KZnAs (space group P-6m2) was studied in GW (G0W0@PBEsol), where its calculated minimum vertical band gap equals 1.094 eV.